First-principles data

At the SevenNet-l3i5 (machine-learned potential) level, the (001) La2GaTe surface in Cmcm, #63 (8.7 Å thick layer) shows a specific surface energy of 0.54 J m⁻².